Computed values

LC-ωPBE-D3(BJ)/SMD//B3LYP-D4 gives Ge–Si hydrolysis (cluster: Ge(GeH3)(SiH3)(OH)-SiH3, model for: SiGe, reagent and solvent: water) (3 further explicit waters, in pure water, direct path with no adduct) (remark: this method missed its lab check; ωB97M-V's barriers for Ge and SiGe are far above those from measured etch rates) a free energy of activation ΔG_act (25 °C, max. rise from reactants or any prior minimum) of 175.9 kJ/mol and a log10(k_Eyring/s⁻¹) per bond at 25 °C in pure water of -18.0.
DLPNO-CCSD(T)/CBS//B3LYP-D4 plus ωB97M-V/SMD solvation gives the aqueous cleavage of the Si-Si bond of SiH2(OH)-SiH2BH3⁻ (a cluster model of boron-doped silicon) by water (3 further explicit waters, in pure water, direct path with no adduct) (remark: this method missed its lab check) a free energy of activation ΔG_act (25 °C, max. rise from reactants or any prior minimum) of 185.0 kJ/mol and a log10(k_Eyring/s⁻¹) per bond at 25 °C in pure water of -19.6.